DFT results

crystal, system, functional, remark, result
solid Al(C4H10NO)(tBu)2 (C4H10NO has SMILES CNCCC[O-]), "molecular crystal, space group Pbcn, 8 formula units per primitive cell, hypothetical packing copied from the Ga analogue", r2SCAN-D4//rev-vdW-DF2, the same calculation in rev-vdW-DF2 missed its lab check on differences between like compounds, "sublimation energy at 0 K without ZPE 106.0 kJ/mol; enthalpy of sublimation at 298 K, estimated as the static sublimation energy minus 2RT 101.1 kJ/mol; D4 term of the sublimation energy excluding zero-point and thermal effects 57.2 kJ/mol"
sublimation Y2(C2H12B2N)6(s) → Y2(C2H12B2N)6(g) (C2H12B2N has SMILES [BH3-][N+]([BH3-])(C)C), "molecular crystal, space group Pna21, 4 formula units per primitive cell", r2SCAN+rVV10//rev-vdW-DF2, the same calculation in rev-vdW-DF2 missed its lab check on differences between like compounds, "sublimation energy at 0 K without ZPE 196.5 kJ/mol; enthalpy of sublimation at 298 K, estimated as the static sublimation energy minus 2RT 191.5 kJ/mol"